Crystal & Case & Method & Nearest-neighbour H_ads–Ru_surf distance [Å] & d_H–H of the adsorbed species [Å] \\
\hline
H2 adsorbed on the Ru(0001) surface precovered with 5.9 × 10^14 CO/cm² & supercell area of 1.02 nm² & rev-vdW-DF2 & 1.75 & 0.91 \\